Computed values

When the Tb4SnSe3 (100) surface (space group I4/mmm) is calculated with r2SCAN+rVV10, the surface formation energy is 0.7 J/m^2.